DFT results

compound  symmetry  system  method  remark  result
orthorhombic HfGeF8  Cccm  -  r2SCAN+rVV10  -  formation energy from the elements -3.3 eV per atom
cubic PbGe3Se4  Pm-3m  -  r2SCAN+rVV10  -  net magnetic moment μ 0.0 μB per atom
orthorhombic ScAsTe  Pnma  -  r2SCAN+rVV10  -  volume 22 Å³/atom
SrHgSn  P63mc  (20-23) surface  r2SCAN+rVV10  -  surface formation energy 0.9 J/m^2
trigonal Ca3Zn2S5(10-12) slab  P3m1  -  r2SCAN  may be polar  surface formation energy 0.4 J/m^2
CuGa3O6  R-3  -  r2SCAN  -  formation energy from the elements -1.7 eV per atom
orthorhombic WMo2N  Pmma  -  r2SCAN  -  formation energy from the elements -0.2 eV per atom
triclinic TaC2O6  P1  -  r2SCAN+rVV10  -  formation energy from the elements -2.0 eV per atom